Compound & Symmetry & Case & Functional & Remark & Result \\
\hline
tetragonal Mn$_6$C$_2$O & P-42$_1$m, No. 113 & - & r²SCAN & - & magnetic moment per atom 2.1 μB per atom \\
tetragonal CsTlTcFCl$_5$ & P4mm, No. 99 & - & HSE06 & doubtful: it includes the strain energy of another functional's geometry & formation energy from the elements -1.3 eV per atom \\
monoclinic C$_{10}$H$_8$N$_2$ & P2$_1$/c, No. 14 & +3% [001] uniaxial strain, lateral dimensions fixed & LDA & - & calculated E$_g$ 3.1 eV \\
monoclinic Ca$_4$SbBr$_5$ & C2/m, No. 12 & +1.5% [010] uniaxial strain & PBEsol+D3(BJ) & - & calculated lowest direct band-gap energy E$_{dir}$ 1.678 eV \\
rhombohedral Ag$_6$SbPSe$_6$ & R3, No. 146 & - & PBEsol & - & hole effective mass m$_h$* harmonically averaged over directions 0.618 m0 \\
C5H10N2Te2 & C2/c & at 6 GPa & HSE06 & - & calculated E$_g$ 1.7 eV \\
orthorhombic LiO$_2$I & Cmcm, No. 63 & - & DD-RSH-CAM & - & calculated E$_g$ 3.0 eV \\
trigonal Cs$_2$LiCrBr$_6$ & P-3m1, No. 164 & moments aligned in the same direction & PBEsol & - & calculated E$_g$ 1.5 eV \\
orthorhombic Ru$_2$Ni$_3$Al$_3$Si$_2$ & Amm2, No. 38 & biaxial ε$_∥$ = +2%, (001) plane & PBEsol & - & average volume per atom 12 Å³ per atom \\
rhombohedral In$_4$AlN$_4$Sb & R3m, No. 160 & biaxially strained by +2% in the (0001) plane, cell otherwise fixed & PBEsol & - & density of electronic states g(E) within roughly 0.2 eV on either side of the Fermi level 0.151 states/eV per atom; E$_{strain}$ 9.533 meV per atom; mean biaxial stress (tension positive) 4.445 GPa \\
BiInOS2 & P4/nmm & - & BEEF-vdW & - & formation energy from the elements -0.8 eV per atom \\
La4NiPdN4 & Cmmm & +2.4% biaxial strain in the (001) plane & r²SCAN & - & lattice parameter a 5.420 Å; cell length b 12.79 Å; c 5.203 Å; crystal density 7.152 g/cm³; average distance from each atom to its closest neighbor 2.199 Å; distance from palladium to the closest atom in its first coordination shell 2.121 Å \\
tetragonal Y$_2$ZnSi & P4/mmm, No. 123 & - & LDA & doubtful & density of electronic states g(E) within roughly 0.2 eV on either side of the Fermi level 0.473 states/eV per atom \\
trigonal InB$_7$P$_6$As$_2$ & P3m1, No. 156 & biaxial ε$_∥$ = -1.6%, (0001) plane & GFN1-xTB (tight binding) & - & calculated E$_g$ 0.0 eV \\
Hg3ZnS3Te & Pm & - & MACE-MPA-0 (machine-learned potential) & - & softest optical mode frequency at q = 0 (negative if unstable) 19.36 1/cm \\
Cd5MgSe4Te2 & P3m1 & +0.8% uniaxial strain along [11-20] & HSE06 & - & lattice parameter a 4.425 Å; c 21.58 Å; crystal density 5.223 g/cm³; average distance from each atom to its closest neighbor 2.681 Å; distance from selenium to the closest atom in its first coordination shell 2.577 Å; longest Se bond length in the first coordination shell 2.693 Å \\
Na2AlNiO4 & P2/m & at 6 GPa & r²SCAN & not the ground state & lattice parameter a 4.883 Å; cell length b 2.909 Å; c 5.389 Å; crystal density 4.431 g/cm³; average distance from each atom to its closest neighbor 1.972 Å; distance from nickel to the closest atom in its first coordination shell 1.887 Å \\
CuGeF6 & R-3 & - & OFR2 & doubtful: it includes the strain energy of another functional's geometry & formation energy from the elements -2.0 eV per atom \\
Hf3Sc3Rh4In6 & Amm2 & - & GAM & - & formation energy from the elements -0.5 eV per atom \\
orthorhombic Sr$_2$PtO$_4$ & Cmmm, No. 65 & - & PBEsol & - & shear sound speed (polycrystalline) 2.670 km s⁻¹; Debye temperature from elastic wave velocities 348.0 K \\
Na2H11PO8 & Pmn21 & +3% uniaxial strain along [100] & LDA & - & calculated E$_g$ 5.3 eV \\
CuHfF6 & R-3 & - & r²SCAN & doubtful & formation energy from the elements -3.2 eV per atom \\
trigonal Pb$_5$C$_3$Ge$_2$ & P3m1, No. 156 & - & PBEsol & - & formation energy from the elements 1.1 eV per atom \\
monoclinic Na$_2$LaScTe$_4$ & P2/m, No. 10 & with the lattice vectors of Na$_2$YScTe$_4$ & PET-OMat-S (machine-learned potential) & - & bulk modulus 36 GPa \\